First-principles data

According to transition-state theory on rev-vdW-DF2//r²SCAN+rVV10, the reaction SnCl2(g) → SnCl2* (addition to dangling bonds; the Sn atom bridges the two sites) at two bonded surface atoms (bare Si and bare Si) on Si(110) surface with all other surface sites capped by H (1.25 nm² cell) (remark: r2SCAN+rVV10 missed its lab check on barriers; a barrierless path may exist; a lower path may exist) has a decadic logarithm of the rate per available site in 1/s, from the gas phase over the barrier, at 1 Torr and 800 °C of 4.2, a decadic logarithm of the rate per available site in 1/s, from the gas phase over the barrier, at 1 Torr and 1000 °C of 3.8, a log k (base 10, s⁻¹) referenced to the adsorbed state, T = 400 °C of 10.8, a log k (base 10, s⁻¹) referenced to the adsorbed state, T = 600 °C of 11.2, a log k (base 10, s⁻¹) referenced to the adsorbed state, T = 800 °C of 11.4 and a log k (base 10, s⁻¹) referenced to the adsorbed state, T = 1000 °C of 11.6. According to LAK on r²SCAN geometries, an O atom (bonded to 4 In; 3.42 Å from the defect) at an O vacancy (charge +2; the missing O was bonded to 3 In and 1 Ga; nearest metals In at 2.4 Å, In at 2.4 Å, In at 2.7 Å, Ga at 3.0 Å and Ga at 3.5 Å) in amorphous InGaO_x (In/Ga = 3/1) (remark: such values missed their lab check; a learned potential made the glass; includes a lasting rearrangement of the glass) has a ¹⁷O NMR quadrupolar coupling parameter C_Q of -1.97 MHz. According to PBEsol, the anatase polymorph of TiO2 with substitution of 1 Ti by Bi and 1 O by F in every 8 formula units (lowest arrangement found, stress-free, space group P1, the ideal anatase cell's axes a ≤ b) (remark: the same calculation in PBEsol on the r2SCAN+rVV10 structure missed its lab check; functionals give different space groups) has a clamped-ion permittivity ε_∞,a of 6.04, a bb component of the electronic dielectric tensor of 6.64 and an optical permittivity ε_∞ along c of 6.23. At the HSE06 on r²SCAN geometries level, an In atom (neighbours O at 2.10, 2.12, 2.16, 2.20 and 2.25 Å; nearest metal Ga at 2.95 Å; 2.52 Å from the defect) at an O vacancy (charge +1; the missing O was bonded to 2 In and 1 Ga; nearest metals Ga at 1.9 Å, In at 1.9 Å, In at 2.5 Å, Zn at 3.2 Å and In at 3.5 Å) in amorphous InGaZnO4 of low density (5.53 g/cm³) (remark: not checked against measurements; a learned potential made the glass; this method's Ga and In couplings were 30 to 70% too small in two measured radicals; the isotropic part lacks core polarization; this form is never the stable one in HSE06) shows an isotropic ¹¹⁵In HFCC of 41.1 MHz, a smallest-magnitude principal value of the ¹¹⁵In hyperfine tensor of 38.8 MHz, a ¹¹⁵In hyperfine coupling tensor principal component (intermediate in magnitude) of 39.2 MHz and an A_max(¹¹⁵In) (hyperfine principal value of largest magnitude) of 45.4 MHz. At the B3LYP-D4/C-PCM with no outer waters level, [GaCl(H2O)5]2+ in water (octahedral, singlet) shows an O–H distance for the bond involving the most positive hydrogen atom of 0.974 angstrom, a ZPVE of 334.7 kJ mol⁻¹ and a number of atoms directly bonded to the gallium atom of 6. At the scalar-relativistic r²SCAN level, an isolated neutral Xe–Re atom pair (lowest electronic state found, head-on collision, by centre-of-mass energy) (remark: not checked against measurements; lacks spin-orbit coupling, which matters here) shows a r_min(E = 1 eV) of 2.564 angstrom, a r_min(E = 3 eV) of 2.223 angstrom, a r_min(E = 10 eV) of 1.882 angstrom, a r_min(E = 30 eV) of 1.591 angstrom and a r_min(E = 100 eV) of 1.287 angstrom. According to rev-vdW-DF2, Ru(cyclo[C(CHCH3)CHCHCHCH])(EtCp) adsorbed on Ru(0001) has a minimum Ru(ads)-Ru(surf) bond distance of 2.56 angstrom, a minimum adsorbate–surface C–Ru distance of 2.15 angstrom, a r_max(C–C), adsorbate-internal bonds of 1.52 angstrom, a length of the longest Ru-C bond within the adsorbed species of 2.34 angstrom, a Ru–H bond length in the adsorbate of 1.86 angstrom and a C–H bond length in the adsorbate of 1.15 angstrom. According to r²SCAN+rVV10, a short-circuited metal-ferroelectric-metal capacitor of P4mm KNbO3(001) with NbO2-terminated SrNbO3(001) as the metal (17 cation planes thick, ending in KO, cubic perovskite SrNbO3 strained to fit the film, abrupt single-domain model, polarity named as it started) (remark: not checked against measurements; the film lost most of its polarization as it relaxed; carriers spilled into the film in r2SCAN+rVV10, so barriers and fields reflect a pinned band edge, not the interface) has a zero-field polarization P_z of the local structure in the middle of the film of 8.4 μC cm⁻². According to PBEsol, pseudomorphic Re on Pd(100) (remark: the same calculation in r2SCAN+rVV10 missed its lab check on wetting) has an energy cost per film atom of growing monolayer 1 from strain-free bulk metal (negative when wetting is favoured) of 1.21 eV, an energy change per atom on transferring metal from its unstrained bulk to monolayer 2 of -0.23 eV, an energy change per atom on transferring metal from its unstrained bulk to monolayer 3 of 0.02 eV, a difference in surface energy between the 1 ML-covered and clean substrate, film atoms referenced to the bulk metal of 2.59 J m⁻², an E_b(1 ML) = (E_slab + N E_atom − E_ML/slab)/N of 7.57 eV and an energy per atom for the first ML to go subsurface, under the outermost substrate layer of -1.33 eV. At the LAK ΔSCF on r²SCAN geometries level, a Zr atom (bonded to 6 O at 1.95 to 2.18 Å; 3.1 Å into the monoclinic ZrO2(010) from the electrode's outer plane) in a stack of m-phase ZrO2(010) film between TiN(001) contacts with 5.5 added oxygen atoms per square nanometer (remark: atoms' shifts narrowly missed their lab check; one small model of the interface; a final state screened by an electron from the metal, up to 1 eV under the poorly screened one; the oxide's binding energies are probably too high) shows a Zr 3d chemical shift with respect to ZrF4 vapour (solid's binding energy from the Fermi level, vapour's from the vacuum level) of -9.22 eV. According to r²SCAN ΔSCF, silicon-site yttrium (Y_Si) in zinc-blende Si0.5Ge0.5 (an ordered alloy, charge +1, atom: Y with 4 Ge at 2.70 to 2.86 Å and 4 Si at 3.41 to 3.42 Å, part of the defect) (remark: such values missed their lab check, which had only other elements; one k-point can split like atoms by about 0.3 eV) has an Y 3d core-level binding energy shift relative to substitutional Y on the Si site in charge state -1 of 0.38 eV, an initial-state component of the Y 3d XPS chemical shift, referenced to yttrium substituting for silicon in the -1 charge state of 0.43 eV and a final-state contribution to the Y 3d core-level shift relative to Y on the Si site in charge state -1 of -0.05 eV. According to r²SCAN+rVV10, NMe3 adsorbed on bare α-MoO3(010) (coverage 0.77 per nm², intact) (remark: the gap nearly closes, so it's sensitive to the cell and method) has a binding energy to the surface (negative if bound) of -0.55 eV. According to HSE06, V_O + F near the interface of a-HfO2 on a-InGa3Zn2O8 (0.1 Å into the amorphous HfO2 from interface 2) (remark: one site in one model; the defect moves or rebonds away from this site; a lower structure may be missing; not checked against measurements) has an energy required to remove the F atom to a free atom, with the Fermi level at the VBM of amorphous InGa3Zn2O8 of 1.37 eV, a binding energy with respect to atomic F (positive = exothermic binding) at E_F = E_V + E_g/2 of amorphous InGa3Zn2O8 of 2.80 eV and a F binding energy with E_F at the conduction band edge of a-InGa3Zn2O8 (free-atom reference, positive = bound) of 4.23 eV. According to scalar-relativistic Hartree-Fock, an isolated neutral P–S atom pair (lowest electronic state found, relative to the separate atoms) (remark: not checked against measurements) has an interaction energy ΔE_int at 0.4 Å of 1168.1 eV, an interaction energy ΔE_int at 0.45 Å of 847.6 eV, an interaction energy ΔE_int at 0.5 Å of 626.4 eV, an interaction energy ΔE_int at 0.6 Å of 364.9 eV, an interaction energy ΔE_int at 0.7 Å of 229.4 eV and an interaction energy ΔE_int at 0.8 Å of 152.5 eV. At the ωB97M-V/SMD//B3LYP-D4 level, the second intermediate in the aqueous cleavage of the Si-O bond of Si(OSiH3)F2-OSiH3 (a cluster model of SiO2) by water (helped by NH4⁺) (3 further explicit waters, etchant at 1 mol/L, associative path; at this point: adduct) shows a Si(central)–O(leaving) Wiberg index of 0.70, an intrinsic atomic orbital (IAO) charge on the Si center of 1.95 e and an IAO atomic charge on the departing O atom of -1.02 e. At the optB88-vdW//r²SCAN+rVV10 level, the reaction [C4H6O2]H* + RuO4 → [C4H6O2]ORuO2(OH)* at a full inhibitor layer of butanoic acid (bound by nPrCOOH + OH* → C4H7O2* + H2O; 0.7 per nm²) on model SiOCH: methylated a-SiO2, 2.8 Si-CH3 nm⁻², 1.4 OH nm⁻² (1.45 nm² cell) (remark: not checked against measurements; one patch of a glass that a learned potential made; the slab may have a lower form) shows an apparent activation energy relative to the separated reactants of 0.56 eV, a reaction barrier from the adsorbed state of 1.01 eV and a ΔE_r for forming the adsorbed products from the non-interacting reactants of -0.85 eV. At the r2SCAN level, Si replacing Al at the Σ11(113)[1-10] symmetric tilt GB of L1_2-Al3Sc (one solute atom per 1.11 nm²) (remark: not checked against measurements) shows a Rice-Wang change in work of separation per solute atom, solute at its most stable site on either fracture surface (negative if embrittling) of -0.56 eV, a change in work of separation per area, solute in the most favourable surface site on either side of the fracture of -0.08 J m⁻² and an E_seg^FS (substitutional in bulk Al3Sc → lowest-energy site on either fracture surface, negative = bound) of -0.87 eV. According to r²SCAN+rVV10//rev-vdW-DF2, the reaction CuO(iPr-amd)* → Cu(iPr-amd)* + O* on Cu(111) (iPr-amd: N,N'-diisopropylacetamidinate) (remark: this method puts whole depositions too far uphill) has a Δ_rE for separately adsorbed species of 0.55 eV. At the HSE06 ΔSCF level, an O atom (bonded to 4 Al at 1.82 to 1.96 Å; 2.7 Å into the amorphous Al2O3 from the interface) in a stack of Al2O3 on (001) germanium (remark: atoms' shifts narrowly missed their lab check; one small model of the interface) shows an O 1s core-electron binding energy shift (ΔCEBE), with the a-Al2O3 interior average set to zero of 0.72 eV. According to r2SCAN, an O atom (bonded to 2 In and 2 Zn; 2.89 Å from the defect) at an O vacancy holding two H (charge 0; as two H on metals; the missing O was bonded to 3 In and 1 Ga; nearest metals Ga at 1.9 Å, In at 2.3 Å, In at 2.6 Å, In at 2.6 Å and Ga at 3.3 Å) in a-In–Ga–Zn–O with cation ratio In:Ga:Zn = 2:1:2 (remark: not checked against measurements; a learned potential made the glass; with the core hole its sign may differ) has an O 1s BE shift (initial state only) vs. mean O BE of the defect-free film of 0.17 eV and a change in the atom's initial-state O 1s binding energy on introducing the defect of 0.02 eV. According to r²SCAN+rVV10, SiH2Cl2 over chlorinated rutile TiO2(110) bearing Cl at 2.6 nm⁻² in terminal and 2.6 nm⁻² in bridging sites (coverage 0.87 per nm², intact) (remark: not checked against measurements; depends on the slab's thickness; at best metastable, as a reacted form is lower in r2SCAN+rVV10) has a binding energy to the surface (negative if bound) of -0.72 eV. At the LAK on r²SCAN geometries level, a Ga atom (with a share of the trapped electrons; neighbours O at 1.88, 1.91 and 2.07 Å; nearest metal In at 2.81 Å; 1.28 Å from the defect) at an O vacancy (charge 0; the missing O was bonded to 1 In and 3 Ga; nearest metals Ga at 1.3 Å, In at 2.2 Å, Ga at 2.4 Å, Ga at 3.0 Å and In at 3.5 Å) in amorphous InGaO_x (In/Ga = 1/5) (remark: such values missed their lab check; a learned potential made the glass) shows a ⁷¹Ga quadrupolar coupling constant C_Q of 34.6 MHz and an EFG asymmetry parameter η of 0.60. According to r²SCAN+rVV10, near-interface regular Al–O bond, a-Al2O3 on a-InGaZnO4 (0.1 Å into the amorphous InGaZnO4 from interface 1, total charge 0, reaction: Al-O + H2 → Al-H + H-O) (remark: one path at one site in one model; the bonds that change differ from those named; a doubtful saddle; no saddle lies above both ends; not checked against measurements) has a forward barrier height of 1.67 eV and an activation energy of the reverse reaction of 0.00 eV. At the B2GP-PLYP-D3(BJ)//ωB97X-D3(BJ) level, the F-loss channel forming GeHFCl⁻ in DEA to gaseous GeHF2Cl (remark: not checked against measurements) shows a thermochemical threshold at 0 K of 2.59 eV.